Simulation summary

1. Sn(NMe2)4 adsorbed on Si(100)-(2×1), with one OH and one H on each dimer, and every OH on the same side of the row, coverage 0.85 per nm², reacted: split into SnC6H19N3 (with H from the surface, on Si) and C2H6N (on Si), 1 Sn-N bond opened: rev-vdW-DF2//r2SCAN+rVV10 (remark: not checked against measurements; other products may be lower) energy change on reactive adsorption of the gas-phase molecule (negative if exothermic) -1.45 eV